First-principles data

LDA run on NiAs-type titanium monoselenide(11-20) (P63/mmc), 10.1 Å thick finished: work function Φ = 4.19 eV
HSE06 run on Mo2Ta(1 1 0) (P4/mmm), 9.0 Å thick finished: work function Φ = 4.57 eV
GGA-PBEsol run on YAlSi, (110) film, about 7 Å thick (on the ordered crystal's own axes), with Cd for the outermost Al finished: work function Φ = 3.94 eV
BEEF-vdW run on Fe2NiSe4(1 1 0) (C2/m), 9.9 Å thick (remark: doubtful) finished: work function Φ = 5.38 eV
HSE03 run on HgTl, (110) film, about 11 Å thick, with Zn for the outermost Hg finished: work function Φ = 3.75 eV
r²SCAN run on CrW8(1 1 0) (I4/mmm), 13.2 Å thick finished: work function Φ = 4.92 eV
HLE17 run on MoTaW2(1 1 0) (F-43m), 4.5 Å thick finished: work function Φ = 4.91 eV
optB86b-vdW run on AlCoTi(1 1 0) (Cmcm), 10.9 Å thick finished: work function Φ = 3.62 eV
HSE06 run on Ti2TaW2Mo4 (C2/m), (001) surface, 13.4 Å film finished: work function Φ = 4.64 eV
r²SCAN run on AlCTa2(11-20) (R3m), 7.7 Å thick finished: work function Φ = 3.69 eV
mTASK run on C6Ta5Zr(0 1 0) (Cmmm), 20.1 Å thick finished: work function Φ = 2.68 eV
HSE06 run on RuZn2Si (P63/mmc), (10-10) surface, 3.4 Å film finished: work function Φ = 3.81 eV
HSE06 run on Au8CuGe2 (C2/m), (010) surface, 5.3 Å film finished: work function Φ = 4.87 eV
HSE06 run on NiRh(1 0 0) (I41/amd), 9.0 Å thick (remark: doubtful: the cells may be in different spin or electronic states, so their differences needn't come from the stated change) finished: work function Φ = 5.06 eV
GGA-PBEsol run on Sc5PtAu4 (P4/mmm), (101) surface, 9.9 Å film finished: work function Φ = 3.71 eV
r²SCAN run on Al3AuIr2Zr3(10-10) (P-62m), 12.6 Å thick finished: work function Φ = 3.97 eV
GGA-PBEsol run on AgBa2Sr(1 0 0) (Pnma), 8.5 Å thick finished: work function Φ = 2.33 eV
GGA-PBEsol run on Ag2SrZn2(1 0 0) (P4/nmm), 6.7 Å thick finished: work function Φ = 3.52 eV
HSE12s run on Ca3Pd2Sn3(0 1 0) (C2/m), 9.2 Å thick (remark: doubtful: the cells may differ in a second way, such as a distortion that only some of them made, so their differences needn't come from the stated change) finished: work function Φ = 3.07 eV
LDA run on PtSnTe (Pca21), (100) surface, 13.0 Å film finished: work function Φ = 4.83 eV
LDA run on FeLiO6Pb2, (010) slab, ~8 Å thick, indexed on the ordered crystal's axes, outermost Pb replaced by Hf finished: work function Φ = 5.31 eV
HSE06 run on AuSbSn2(10-10) (R-3m), 3.6 Å thick (remark: doubtful) finished: work function Φ = 4.30 eV
GGA-PBEsol run on AgCuGa4(1 0 1) (P4/mmm), 10.2 Å thick finished: work function Φ = 4.34 eV
HSE12s run on Au4Si(0 0 1) (C2221), 11.7 Å thick finished: work function Φ = 4.92 eV
HSE06 run on barium iridate(10-10) (P63mc), 9.9 Å thick finished: work function Φ = 3.45 eV
GGA-PBEsol run on Au4Ti(1 0 0) (I4/m), 12.9 Å thick finished: work function Φ = 5.11 eV
r²SCAN run on Cu2Ni7(10-10) (P-62m), 17.6 Å thick finished: work function Φ = 4.86 eV
PBEsol+SOC run on Ni5Sn(1 0 0) (Cmmm), 3.7 Å thick finished: work function Φ = 4.75 eV
GGA-PBEsol run on Cr (Im-3m), (311) surface, 6.4 Å film finished: work function Φ = 4.28 eV; vs experiment: Cr (Im-3m): work function 4.6 eV (average value)
GGA-PBEsol run on CV2, (110) slab, approximately 7 Å thick finished: work function Φ = 3.19 eV
r²SCAN run on Fe4NbPt5(1 0 1) (P4/mmm), 10.8 Å thick finished: work function Φ = 4.55 eV
r²SCAN+SOC run on Cu3Pt4W(1 0 0) (I4/mmm), 9.7 Å thick finished: work function Φ = 5.13 eV